Computed values

Formula; Case; Method; Remark; Result
amorphous In-Ga oxide (In:Ga = 3:1); "metal with a share of the trapped electrons at interstitial H (charge -1; with two electrons trapped on metals)"; r2SCAN; "such values missed their lab check, which had only other elements; a learned potential made the glass; most sites may ionize in a larger cell; some sites aren't minima in HSE06; some sites include a lasting rearrangement of the glass; most sites are probably less stable than at charge +1"; mean absolute nuclear quadrupole coupling constant C_Q of indium-115 across the 7 sites with 5 bonded oxygen neighbours 192 MHz
amorphous In-Ga-Zn oxide (In:Ga:Zn = 4:2:3); metal atom (of those within 4 Å) whose 1s level changes most at interstitial H (charge +1); LAK on r2SCAN geometries; "such values missed their lab check, which had only other elements; a learned potential made the glass; some sites aren't minima in HSE06; some sites include a lasting rearrangement of the glass"; "9-site mean of the magnitude of C_Q = eQV_zz/h for In-115 where the atom in question is In 198 MHz; ¹¹⁵In quadrupole coupling e²qQ/h (C_Q), smallest magnitude among 9 sites occupied by In 39 MHz; highest absolute value of C_Q(¹¹⁵In) across 9 sites occupied by indium 345 MHz; 1σ dispersion in the magnitude of C_Q (e²qQ/h) for ¹¹⁵In over 9 indium sites 88 MHz; mean absolute nuclear quadrupole coupling constant C_Q of indium-115 across the 5 sites with 5 bonded oxygen neighbours 205 MHz; mean absolute nuclear quadrupole coupling constant C_Q of indium-115 across the 3 sites with 6 bonded oxygen neighbours 192 MHz"
InGaZnO₄ quenched into the amorphous state at 3 K ps⁻¹; nearest metal to an H on metal at an O vacancy holding one H (charge +1); HSE06 on r2SCAN geometries; "such values missed their lab check, which had only other elements; a learned potential made the glass; some sites include a lasting rearrangement of the glass"; "5-site mean of the magnitude of C_Q = eQV_zz/h for In-115 where the atom in question is In 236 MHz; ¹¹⁵In quadrupole coupling e²qQ/h (C_Q), smallest magnitude among 5 sites occupied by In 174 MHz; highest absolute value of C_Q(¹¹⁵In) across 5 sites occupied by indium 364 MHz; 1σ dispersion in the magnitude of C_Q (e²qQ/h) for ¹¹⁵In over 5 indium sites 75 MHz"
amorphous In-Ga-Zn oxide (In:Ga:Zn = 1:1:2); "metal with a share of the trapped electrons at an O vacancy holding one H (charge -1; with two electrons trapped on metals)"; HSE06 on r2SCAN geometries; "such values missed their lab check, which had only other elements; a learned potential made the glass; most sites may ionize in a larger cell; most sites include a lasting rearrangement of the glass; most sites are probably less stable than at charge +1"; "14-site mean of the magnitude of C_Q = eQV_zz/h for In-115 where the atom in question is In 302 MHz; ¹¹⁵In quadrupole coupling e²qQ/h (C_Q), smallest magnitude among 14 sites occupied by In 146 MHz; highest absolute value of C_Q(¹¹⁵In) across 14 sites occupied by indium 487 MHz; 1σ dispersion in the magnitude of C_Q (e²qQ/h) for ¹¹⁵In over 14 indium sites 108 MHz; mean absolute nuclear quadrupole coupling constant C_Q of indium-115 across the 3 sites with 3 bonded oxygen neighbours 365 MHz; mean absolute nuclear quadrupole coupling constant C_Q of indium-115 across the 9 sites with 4 bonded oxygen neighbours 315 MHz"
amorphous indium gallium oxide with an atomic In:Ga ratio of 1:5; "metal with a share of the trapped electrons at interstitial H (charge -1; with two electrons trapped on metals)"; HSE06 on r2SCAN geometries; "such values missed their lab check, which had only other elements; a learned potential made the glass; some sites include a lasting rearrangement of the glass; most sites are probably less stable than at charge +1"; "8-site mean of the magnitude of C_Q = eQV_zz/h for In-115 where the atom in question is In 355 MHz; ¹¹⁵In quadrupole coupling e²qQ/h (C_Q), smallest magnitude among 8 sites occupied by In 237 MHz; highest absolute value of C_Q(¹¹⁵In) across 8 sites occupied by indium 424 MHz; 1σ dispersion in the magnitude of C_Q (e²qQ/h) for ¹¹⁵In over 8 indium sites 61 MHz"
amorphous indium zinc oxide with an atomic In:Zn ratio of 1:1; "metal with a share of the trapped electrons at an O vacancy holding one H (charge -1; with two electrons trapped on metals)"; LAK on r2SCAN geometries; "such values missed their lab check, which had only other elements; a learned potential made the glass; most sites may ionize in a larger cell; some sites aren't minima in HSE06; most sites are probably less stable than at charge +1"; "8-site mean of the magnitude of C_Q = eQV_zz/h for In-115 where the atom in question is In 271 MHz; ¹¹⁵In quadrupole coupling e²qQ/h (C_Q), smallest magnitude among 8 sites occupied by In 56 MHz; highest absolute value of C_Q(¹¹⁵In) across 8 sites occupied by indium 533 MHz; 1σ dispersion in the magnitude of C_Q (e²qQ/h) for ¹¹⁵In over 8 indium sites 145 MHz"
non-crystalline In–Ga–Zn oxide with [In]:[Ga]:[Zn] = 1:2:1; metal atom (of those within 4 Å) whose 1s level changes most at an O vacancy (charge +2); r2SCAN; "such values missed their lab check, which had only other elements; a learned potential made the glass; some sites include a lasting rearrangement of the glass"; "4-site mean of the magnitude of C_Q = eQV_zz/h for In-115 where the atom in question is In 224 MHz; ¹¹⁵In quadrupole coupling e²qQ/h (C_Q), smallest magnitude among 4 sites occupied by In 156 MHz; highest absolute value of C_Q(¹¹⁵In) across 4 sites occupied by indium 314 MHz; 1σ dispersion in the magnitude of C_Q (e²qQ/h) for ¹¹⁵In over 4 indium sites 67 MHz"
amorphous indium gallium oxide with an atomic In:Ga ratio of 2:1; "metal with a share of the trapped electrons at an O vacancy holding one H (charge -1; with two electrons trapped on metals)"; LAK on r2SCAN geometries; "such values missed their lab check, which had only other elements; a learned potential made the glass; some sites may ionize in a larger cell; most sites are probably less stable than at charge +1"; "5-site mean of the magnitude of C_Q = eQV_zz/h for In-115 where the atom in question is In 312 MHz; ¹¹⁵In quadrupole coupling e²qQ/h (C_Q), smallest magnitude among 5 sites occupied by In 137 MHz; highest absolute value of C_Q(¹¹⁵In) across 5 sites occupied by indium 446 MHz; 1σ dispersion in the magnitude of C_Q (e²qQ/h) for ¹¹⁵In over 5 indium sites 114 MHz"
amorphous In-Ga-Zn oxide (In:Ga:Zn = 2:3:1); "metal with a share of the trapped electrons at an O vacancy holding one H (charge -1; with two electrons trapped on metals)"; r2SCAN; "such values missed their lab check, which had only other elements; a learned potential made the glass; most sites may ionize in a larger cell; some sites include a lasting rearrangement of the glass; most sites are probably less stable than at charge +1"; "5-site mean of the magnitude of C_Q = eQV_zz/h for In-115 where the atom in question is In 215 MHz; ¹¹⁵In quadrupole coupling e²qQ/h (C_Q), smallest magnitude among 5 sites occupied by In 95 MHz; highest absolute value of C_Q(¹¹⁵In) across 5 sites occupied by indium 344 MHz; 1σ dispersion in the magnitude of C_Q (e²qQ/h) for ¹¹⁵In over 5 indium sites 91 MHz"
non-crystalline In–Ga–Zn oxide with [In]:[Ga]:[Zn] = 2:1:1; nearest metal to an H on metal at an O vacancy holding one H (charge +1); r2SCAN; "such values missed their lab check, which had only other elements; a learned potential made the glass; some sites include a lasting rearrangement of the glass"; "7-site mean of the magnitude of C_Q = eQV_zz/h for In-115 where the atom in question is In 249 MHz; ¹¹⁵In quadrupole coupling e²qQ/h (C_Q), smallest magnitude among 7 sites occupied by In 136 MHz; highest absolute value of C_Q(¹¹⁵In) across 7 sites occupied by indium 406 MHz; 1σ dispersion in the magnitude of C_Q (e²qQ/h) for ¹¹⁵In over 7 indium sites 107 MHz"
amorphous In-Zn oxide (In:Zn = 5:1); metal with a share of the trapped electrons at an O vacancy (charge 0); LAK on r2SCAN geometries; "such values missed their lab check, which had only other elements; a learned potential made the glass; most sites may ionize in a larger cell; some sites aren't minima in HSE06; some sites include a lasting rearrangement of the glass"; mean absolute nuclear quadrupole coupling constant C_Q of indium-115 across the 4 sites with 5 bonded oxygen neighbours 244 MHz
non-crystalline In–Ga–Zn oxide with [In]:[Ga]:[Zn] = 10:1:1; nearest metal to an H on metal at an O vacancy holding two H (charge 0); LAK on r2SCAN geometries; "such values missed their lab check, which had only other elements; a learned potential made the glass"; "7-site mean of the magnitude of C_Q = eQV_zz/h for In-115 where the atom in question is In 190 MHz; ¹¹⁵In quadrupole coupling e²qQ/h (C_Q), smallest magnitude among 7 sites occupied by In 76 MHz; highest absolute value of C_Q(¹¹⁵In) across 7 sites occupied by indium 312 MHz; 1σ dispersion in the magnitude of C_Q (e²qQ/h) for ¹¹⁵In over 7 indium sites 87 MHz"
amorphous indium zinc oxide with an atomic In:Zn ratio of 1:5; metal with a share of the trapped electrons at an O vacancy (charge 0); LAK on r2SCAN geometries; "such values missed their lab check, which had only other elements; a learned potential made the glass; some sites may ionize in a larger cell"; "5-site mean of the magnitude of C_Q = eQV_zz/h for In-115 where the atom in question is In 174 MHz; ¹¹⁵In quadrupole coupling e²qQ/h (C_Q), smallest magnitude among 5 sites occupied by In 97 MHz; highest absolute value of C_Q(¹¹⁵In) across 5 sites occupied by indium 290 MHz; 1σ dispersion in the magnitude of C_Q (e²qQ/h) for ¹¹⁵In over 5 indium sites 81 MHz"
non-crystalline In–Ga–Zn oxide with [In]:[Ga]:[Zn] = 3:1:2; metal with a share of the trapped electrons at an O vacancy (charge 0); r2SCAN; "such values missed their lab check, which had only other elements; a learned potential made the glass; some sites may ionize in a larger cell; some sites include a lasting rearrangement of the glass"; "21-site mean of the magnitude of C_Q = eQV_zz/h for In-115 where the atom in question is In 238 MHz; ¹¹⁵In quadrupole coupling e²qQ/h (C_Q), smallest magnitude among 21 sites occupied by In 96 MHz; highest absolute value of C_Q(¹¹⁵In) across 21 sites occupied by indium 562 MHz; 1σ dispersion in the magnitude of C_Q (e²qQ/h) for ¹¹⁵In over 21 indium sites 118 MHz; mean absolute nuclear quadrupole coupling constant C_Q of indium-115 across the 5 sites with 3 bonded oxygen neighbours 332 MHz; mean absolute nuclear quadrupole coupling constant C_Q of indium-115 across the 9 sites with 4 bonded oxygen neighbours 254 MHz"
non-crystalline In–Ga–Zn oxide with [In]:[Ga]:[Zn] = 4:1:1; metal atom (of those within 4 Å) whose 1s level changes most at interstitial H (charge +1); HSE06 on r2SCAN geometries; "such values missed their lab check, which had only other elements; a learned potential made the glass; some sites aren't minima in HSE06; some sites include a lasting rearrangement of the glass"; "13-site mean of the magnitude of C_Q = eQV_zz/h for In-115 where the atom in question is In 213 MHz; ¹¹⁵In quadrupole coupling e²qQ/h (C_Q), smallest magnitude among 13 sites occupied by In 83 MHz; highest absolute value of C_Q(¹¹⁵In) across 13 sites occupied by indium 336 MHz; 1σ dispersion in the magnitude of C_Q (e²qQ/h) for ¹¹⁵In over 13 indium sites 84 MHz; mean absolute nuclear quadrupole coupling constant C_Q of indium-115 across the 6 sites with 5 bonded oxygen neighbours 248 MHz; mean absolute nuclear quadrupole coupling constant C_Q of indium-115 across the 7 sites with 6 bonded oxygen neighbours 184 MHz"
amorphous indium zinc oxide with an atomic In:Zn ratio of 1:3; "metal with a share of the trapped electrons at an O vacancy holding one H (charge -1; with two electrons trapped on metals)"; r2SCAN; "such values missed their lab check, which had only other elements; a learned potential made the glass; most sites may ionize in a larger cell; some sites include a lasting rearrangement of the glass; most sites are probably less stable than at charge +1"; "5-site mean of the magnitude of C_Q = eQV_zz/h for In-115 where the atom in question is In 196 MHz; ¹¹⁵In quadrupole coupling e²qQ/h (C_Q), smallest magnitude among 5 sites occupied by In 161 MHz; highest absolute value of C_Q(¹¹⁵In) across 5 sites occupied by indium 250 MHz; 1σ dispersion in the magnitude of C_Q (e²qQ/h) for ¹¹⁵In over 5 indium sites 36 MHz"
amorphous indium zinc oxide with an atomic In:Zn ratio of 1:2; metal with a share of the trapped electrons at an O vacancy (charge 0); LAK on r2SCAN geometries; "such values missed their lab check, which had only other elements; a learned potential made the glass; some sites may ionize in a larger cell; some sites aren't minima in HSE06; some sites include a lasting rearrangement of the glass"; "10-site mean of the magnitude of C_Q = eQV_zz/h for In-115 where the atom in question is In 252 MHz; ¹¹⁵In quadrupole coupling e²qQ/h (C_Q), smallest magnitude among 10 sites occupied by In 61 MHz; highest absolute value of C_Q(¹¹⁵In) across 10 sites occupied by indium 469 MHz; 1σ dispersion in the magnitude of C_Q (e²qQ/h) for ¹¹⁵In over 10 indium sites 116 MHz; mean absolute nuclear quadrupole coupling constant C_Q of indium-115 across the 4 sites with 3 bonded oxygen neighbours 332 MHz; mean absolute nuclear quadrupole coupling constant C_Q of indium-115 across the 3 sites with 4 bonded oxygen neighbours 243 MHz"
non-crystalline In–Ga–Zn oxide with [In]:[Ga]:[Zn] = 2:1:3; "metal with a share of the trapped electrons at an O vacancy holding one H (charge -1; with two electrons trapped on metals)"; HSE06 on r2SCAN geometries; "such values missed their lab check, which had only other elements; a learned potential made the glass; some sites may ionize in a larger cell; some sites include a lasting rearrangement of the glass; most sites are probably less stable than at charge +1"; "8-site mean of the magnitude of C_Q = eQV_zz/h for In-115 where the atom in question is In 367 MHz; ¹¹⁵In quadrupole coupling e²qQ/h (C_Q), smallest magnitude among 8 sites occupied by In 237 MHz; highest absolute value of C_Q(¹¹⁵In) across 8 sites occupied by indium 595 MHz; 1σ dispersion in the magnitude of C_Q (e²qQ/h) for ¹¹⁵In over 8 indium sites 127 MHz"
amorphous In-Ga-Zn oxide (In:Ga:Zn = 2:1:2); nearest metal to an H on metal at an O vacancy holding two H (charge 0); r2SCAN; "such values missed their lab check, which had only other elements; a learned potential made the glass; some sites include a lasting rearrangement of the glass"; "4-site mean of the magnitude of C_Q = eQV_zz/h for In-115 where the atom in question is In 257 MHz; ¹¹⁵In quadrupole coupling e²qQ/h (C_Q), smallest magnitude among 4 sites occupied by In 113 MHz; highest absolute value of C_Q(¹¹⁵In) across 4 sites occupied by indium 471 MHz; 1σ dispersion in the magnitude of C_Q (e²qQ/h) for ¹¹⁵In over 4 indium sites 151 MHz"
non-crystalline In–Ga–Zn oxide with [In]:[Ga]:[Zn] = 5:1:6; metal with a share of the trapped electrons at an O vacancy (charge 0); r2SCAN; "such values missed their lab check, which had only other elements; a learned potential made the glass; some sites may ionize in a larger cell; some sites include a lasting rearrangement of the glass"; "15-site mean of the magnitude of C_Q = eQV_zz/h for In-115 where the atom in question is In 243 MHz; ¹¹⁵In quadrupole coupling e²qQ/h (C_Q), smallest magnitude among 15 sites occupied by In 79 MHz; highest absolute value of C_Q(¹¹⁵In) across 15 sites occupied by indium 351 MHz; 1σ dispersion in the magnitude of C_Q (e²qQ/h) for ¹¹⁵In over 15 indium sites 74 MHz; mean absolute nuclear quadrupole coupling constant C_Q of indium-115 across the 8 sites with 3 bonded oxygen neighbours 246 MHz; mean absolute nuclear quadrupole coupling constant C_Q of indium-115 across the 6 sites with 4 bonded oxygen neighbours 237 MHz"
non-crystalline In–Ga–Zn oxide with [In]:[Ga]:[Zn] = 5:1:3; metal atom (of those within 4 Å) whose 1s level changes most at interstitial H (charge +1); r2SCAN; "such values missed their lab check, which had only other elements; a learned potential made the glass; some sites include a lasting rearrangement of the glass"; "8-site mean of the magnitude of C_Q = eQV_zz/h for In-115 where the atom in question is In 218 MHz; ¹¹⁵In quadrupole coupling e²qQ/h (C_Q), smallest magnitude among 8 sites occupied by In 78 MHz; highest absolute value of C_Q(¹¹⁵In) across 8 sites occupied by indium 360 MHz; 1σ dispersion in the magnitude of C_Q (e²qQ/h) for ¹¹⁵In over 8 indium sites 101 MHz; mean absolute nuclear quadrupole coupling constant C_Q of indium-115 across the 5 sites with 5 bonded oxygen neighbours 281 MHz; mean absolute nuclear quadrupole coupling constant C_Q of indium-115 across the 3 sites with 6 bonded oxygen neighbours 113 MHz"